Computed values

Al4S2Te3Se in P1 / MS2 (remark: doubtful: it includes the strain energy of another functional's geometry) / energy of mixing from Al2SSe2 and Al2STe2 in the Imm2 structure: 8.936 meV/atom
Al2STeSe in Cc / DFT-LDA / energy of mixing from Al2SSe2 and Al2STe2 in the Imm2 structure: 7.800 meV/atom